DFT results

Ta₃NbAsP₃ (space group Cm) by PBEsol => bulk modulus 207 GPa
ordered InP₀.₂₅As₀.₇₅ (space group C2/m) by PBEsol => bulk modulus 74 GPa